First-principles data

Crystal & Symmetry & Functional & Result \\
\hline
MgSiP2 & Pna21, #33 & r2SCAN & C11 125 GPa; C12 65.0 GPa; C13 37.4 GPa; C22 130 GPa; C23 53.3 GPa; C33 141 GPa \\
NiIrSb6 & C2/m, #12 & r2SCAN+rVV10 & Bader partial charge averaged over Ni sites -0.24 e; Bader partial charge averaged over Ir sites -0.89 e; Bader partial charge averaged over Sb sites 0.19 e \\
Li2CeMoF8 & P-1, #2 & r2SCAN+U & Bader partial charge averaged over Li sites 0.92 e; Bader partial charge averaged over Ce sites 2.37 e; Bader partial charge averaged over Mo sites 2.18 e; Bader partial charge averaged over F sites -0.80 e \\
C4H3N3O & Pna21, #33 & r2SCAN+rVV10 shifted to the HSE06 gap & absorption threshold for vertical transitions at α = 1 μm⁻¹ 4.43 eV; calculated offset of the absorption onset above the band gap 0.01 eV; absorption threshold for vertical transitions at α = 10 μm⁻¹ 4.43 eV; α_dir(589 nm) 0.00 per μm; limiting efficiency of a 0.5-micrometre-thick solar cell based on the direct absorption spectrum 0.0 % \\
Na2TlPaTe4 & P2/m, #10 & r2SCAN with spin–orbit coupling & spin-orbit-induced spin splitting in the valence band 0.00 meV; spin-splitting coefficient αVB 0.00 eV Å; spin splitting of the conduction band 0.00 meV; coefficient α of the linear-in-k spin splitting in the conduction band 0.00 eV Å \\
ThVO4Cl & C2/m, #12 & r2SCAN & energy separation ΔE to the next valence band 0.14 eV \\
Nb3SeI3Br4 & P3m1, #156 & r2SCAN+rVV10 & electric field gradient Vzz at Nb -8.14 ×10²¹ V/m²; EFG asymmetry (Nb) 0.05; unsigned quadrupole coupling constant (QCC) of Nb 63.0 MHz; highest Nb NQR frequency 10.5 MHz; electric field gradient Vzz at Se -3.76 ×10²¹ V/m²; EFG asymmetry (Se) 0.00 \\
NiRhPdPt & I-4m2, #119 & r2SCAN & absorptive part of the interband relative permittivity at 0.5 eV 110; absorptive part of the interband relative permittivity at 0.75 eV 89; absorptive part of the interband relative permittivity at 1 eV 72; absorptive part of the interband relative permittivity at 1.25 eV 56; absorptive part of the interband relative permittivity at 1.5 eV 43; absorptive part of the interband relative permittivity at 2 eV 28 \\